Simulation summary

According to PET-OMAD-S (machine-learned potential), rock-salt aluminium phosphide (Fm-3m) has an average volume per atom of 16 Å^3/atom. At the PET-OMat-S (machine-learned potential) level, Pt3PdS8 (C2/m) shows an average volume per atom of 18 Å^3/atom.